Simulation summary

compound, symmetry, system, method, theoretical band gap [eV], measured
monoclinic K2AlInO4, P2/m, on the lattice of K2ScInO4, r2SCANh, 3.61, -
hexagonal BN, -, -, HISS, 6.24, "band gap 6.0 eV (hexagonal, direct)"